DFT results

At the r2SCAN+rVV10 level, the band of the symmetric N-H stretch of weakly hydrogen-bonded NH2 bonded to Si (one mode per cell) at the reacting site after the step N-H* + SiH3(NiPr2) → N-SiH3* + HNiPr2 on NH2/NH-terminated β-Si3N4(0001) (6.0 NH2 nm⁻², 6.0 NH nm⁻²) (lateral cell size 1.5 nm²) (remark: the product may have lower forms) shows a mean length of the stretching bonds of 1.011 Å, a Cartesian force constant between the bond's two atoms (along the bond) of 41.9 eV/Å² and a hydrogen-bond length from H to N of 2.26 Å.
At the r2SCAN+rVV10 level, the band of the Si-Si stretch of SiH bonded to Ge and two Si (mixed with the motion of the slab's own bonds; one mode per cell) at the reacting site after the step SiH2* → SiH* + H* (bridging neighbouring atoms of two dimers in one row (Si and Ge)) on otherwise pristine 2×1-reconstructed silicon (001) surface (lateral cell size 2.4 nm²) (remark: the product may have lower forms) shows a mean length of the stretching bonds of 2.365 Å, a Cartesian force constant between the bond's two atoms (along the bond) of 7.0 eV/Å² and a share of the named motion in the band of 36 %.
According to r2SCAN+rVV10, the band of the Al-O stretch of OH bonded to two Al (mixed with the motion of the slab's own bonds; 3 modes per cell) at the reacting site after the step O-H* + HfCl4 → O-HfCl3* + HCl on hydroxylated α-Al2O3(0001) surface with 15.3 bridging OH groups per nm² (lateral cell size 1.4 nm²) (remark: the product may have lower forms) has a mean length of the stretching bonds of 1.800 Å and a Cartesian force constant between the bond's two atoms (along the bond) of 12.0 eV/Å².
At the GGA-PBEsol level, the band of the Hf-O stretch of OH bonded to Hf (one mode per cell) at the reacting site after the step Hf-O-H* + SiH3(NiPr2) → Hf-O-SiH3* + HNiPr2 (earlier: HfCl4 binds at O-H and loses Cl as HCl, then H2O replaces the grafted group's Cl with OH, releasing HCl (three times)) on hydroxylated (101) face of α-cristobalite SiO2 with 4.9 OH nm⁻² present as single silanols (lateral cell size 1.6 nm²) (remark: the product may have lower forms) shows a mean length of the stretching bonds of 2.039 Å.
At the GGA-PBEsol level, the band of the Si-H stretch of SiH bonded to Ge and two Si (one mode per cell) at the reacting site after the step AsH3(g) → AsH2* + H* (at the two atoms of one dimer (bare Si and bare Si)) on clean Si0.5Ge0.5(001)-2×1 (2.5 nm² cell) (remark: the product may have lower forms) shows a mean length of the stretching bonds of 1.506 Å.
At the r2SCAN+rVV10 level, the band of the antisymmetric Al-N stretch of NH bonded to three Al (mixed with the skeletal bend at NH bonded to three Al; skeletal bend at Al bonded to three N and O; 9 modes per cell) on AlN(10-10) passivated with one OH group on every outermost Al and one H atom on every outermost N (lateral cell size 0.9 nm²) shows a mean length of the stretching bonds of 1.889 Å, a Cartesian force constant between the bond's two atoms (along the bond) of 9.5 eV/Å² and a share of the named motion in the band of 56 %.
At the r2SCAN+rVV10 level, the band of the symmetric C-H stretch of CH3 bonded to Si (the lower in wavenumber of 2 such; one mode per cell) at the reacting site after the step O-H* + SiMe2(NMe2)2 → O-SiMe2(NMe2)* + HNMe2 on hydroxyl-terminated monoclinic HfO2(-111) with 2.3 terminal and 2.3 bridged OH per nm² (lateral cell size 1.3 nm²) (remark: the product may have lower forms) shows a mean length of the stretching bonds of 1.099 Å and a Cartesian force constant between the bond's two atoms (along the bond) of 28.9 eV/Å².
According to rev-vdW-DF2, the band of the Si-Si stretch of SiH bonded to two Cl and Si (mixed with the motion of the slab's own bonds; symmetric Si-Cl stretch of Cl bonded to Si; one mode per cell) at the reacting site after the step SiH2Cl2(g) → SiHCl2* + H* (at the two atoms of one dimer (bare Si and bare Si)) on clean Si0.25Ge0.75(001)-2×1 (lateral cell size 2.5 nm²) (remark: the product may have lower forms) has a mean length of the stretching bonds of 2.327 Å.
At the GGA-PBEsol level, the band of the antisymmetric Ga-N stretch of NH bonded to three Ga (mixed with the skeletal bend at NH bonded to three Ga; skeletal bend at Ga bonded to four N; 11 modes per cell) on GaN(10-10), with one NH2 on each top Ga and one H on each top N (1.0 nm² cell) shows a mean length of the stretching bonds of 1.949 Å.